Task: estimate the HSE03+SOC result for Nb2W2Mo3(100) surface (C2/m, #12) (5.0-Å-thick slab) (remark: doubtful: it includes the strain energy of another functional's geometry).
Answer: surface formation energy 3.36 J m-2

Task: estimate the DFT-r2SCAN result for a neutral nitrogen interstitial defect (N_{i}) in PtAu15 (P-6m2, #187) (32-atom cell, Au-rich growth conditions).
Answer: energy of formation 3.73 eV

Q: What does DFT (LDA) give for S substituting for O (4-fold site) in BaCO3 (Imm2) (1 in 18)?
A: The theoretical widest DOS gap near the Fermi level E_F is 3.788 eV and the theoretical gap between the highest occupied and lowest unoccupied levels is 3.788 eV.

Q: What does DFT-PBEsol give for silicon replacing arsenic (Si_{As}) (9-fold site) in YRu6As4 (P-6m2, #187) (site fraction 1/12)?
A: The substitution energy E_sub is -0.93 eV.

Q: What does DFT-HSE06 give for the (10-11) surface of Ir3Cu2 (R-3m) (6.9 Å film)?
A: The density of states N(E) averaged over approximately E_F ± 0.2 eV is 0.525 states/eV per atom.

Task: estimate the mTASK result for a sheet of SrMg2I6 (C2/m) (1 layer).
Answer: theoretical minimum direct band gap 6.018 eV

Task: estimate the DFT-r2SCAN result for Sr4Mg3Al(110) surface (P4/mmm, #123) (5.7-Å-thick slab).
Answer: theoretical bandgap energy 0.00 eV

Task: estimate the PBEsol+SOC result for paramontroseite vanadium dioxide (Pnma, #62).
Answer: density of states N(E) averaged over approximately E_F ± 0.4 eV 0.524 states/eV per atom, max. atomic spin moment m_s 1.021 μB and maximum absolute local orbital moment 0.025 μB

Task: estimate the PET-MAD-S 1.6 (machine-learned potential) result for a neutral missing nitrogen atom (v_{N}) in Mg2YSnN (P4/mmm, #123) (relative to the pure elements, supercell of 30 atoms).
Answer: energy of formation 2.82 eV

Q: What does PET-OMAD-S (machine-learned potential) give for Ca2RuZn6 (P-3m1, #164)?
A: The elastic modulus C44 is 32.44 GPa, the Poisson's ratio (Voigt–Reuss–Hill average) is 0.349, the polycrystalline longitudinal sound velocity is 4.108 km s⁻¹, the transverse sound velocity v_t of the polycrystalline aggregate is 1.978 km s⁻¹ and the elastic Debye temperature θ_D is 255.1 K.

Task: estimate the r²SCAN+rVV10 result for a neutral missing rhodium atom (v_{Rh}) (next to 4 Mg, 6 Rh and 4 Ti) in MgTi2Rh3 (P4/mmm, #123) (24 atoms/cell).
Answer: density of states N(E) averaged over approximately E_F ± 0.4 eV 0.718 states/eV per atom

Q: What does DFT-HSE06 give for radium replacing cesium (Ra_{Cs}) in CsZn4As3 (P4/mmm, #123) (site fraction 1/4)?
A: The theoretical gap between the highest occupied and lowest unoccupied levels is 0.000 eV.

Task: estimate the DFT-r2SCAN result for rhodium replacing titanium (Rh_{Ti}) in C54 titanium disilicide (Fddd, #70) (x_Rh = 6.25%).
Answer: density of states N(E) averaged over approximately E_F ± 0.4 eV 0.318 states/eV per atom

Q: What does rev-vdW-DF2 give for a nanosheet of hafnium disulfide (HfS2)?
A: The electron affinity (EA) is 5.43 eV.

Q: What does PET-OMat-S (machine-learned potential) give for Ba2VSeS3 (P21, #4)?
A: The bulk modulus B_0 is 25 GPa.

Task: estimate the vdW-DF2 result for AgBi3O4Br2(110) surface (Amm2, #38) (7.8-Å-thick slab).
Answer: theoretical minimum direct band gap 1.721 eV

Q: What does r²SCAN-L give for YRhBi2 (P4/nmm, #129)?
A: The density of states N(E) averaged over approximately E_F ± 0.2 eV is 0.699 states/eV per atom.

Task: estimate the r²SCAN+D3(BJ) result for a nanosheet of ZrOTe (P4/nmm, #129) (2L).
Answer: ionization potential (IP) 5.44 eV

Q: What does DFT-PBEsol give for a (100) film of CaIrP (about 8 Å thick (on the ordered crystal's own axes), with Ba for the outermost Ca)?
A: The net spin moment is 0.01 μ_B/atom.

Q: What does DFT-r2SCAN give for Sr3RuFe2O9 (P-3m1, #164)?
A: The density of states N(E) averaged over approximately E_F ± 0.4 eV is 0.178 states/eV per atom, the spin polarisation in the vicinity of the Fermi level is 2.11 % and the max. atomic spin moment m_s is 3.524 μB.

Task: estimate the BLYP result for La5NS4 (R-3m) (remark: doubtful: it includes the strain energy of another functional's geometry).
Answer: ΔH_f -2.05 eV per atom

Q: What does DFT-PBEsol give for a neutral Ir-on-Sc antisite in ScFeIrRh (F-43m) (32-atom cell, from the pure elements)?
A: The energy of formation is 2.67 eV.

Q: What does DFT-HSE06 give for tellurium replacing sulfur (Te_{S}) (next to 1 Ba and 5 Sr) in ordered Ba0.25Sr0.75S (Cmmm, #65) (site fraction 1/16)?
A: The lattice parameter a is 8.734 Å, the unit cell dimension b is 12.38 Å, the c lattice constant is 4.360 Å, the average bond length at the dopant site (6 nearest neighbors) is 3.222 Å and the change in cell volume per atom is 2.112 %.

Q: What does DFT-PBEsol give for lithium replacing copper (Li_{Cu}) (site 3 of 3) in ordered YCu2Sn0.5Ge1.5 (C222, #21) (site fraction 1/12)?
A: The density of states N(E) averaged over approximately E_F ± 0.4 eV is 0.328 states/eV per atom.